## clean wurtzite ZnO(10-10), F atom (in ClF2; bonded to Cl, and to Zn of the surface) of reacted ClF3 (split into ClF2 (on O and Zn) and F (on Zn)), adsorbed at an areal density of 0.75/nm²
r²SCAN on r²SCAN+rVV10 geometries results
remark: other products may be lower
atoms-in-molecules (AIM) charge on F in the ground state: -0.60 e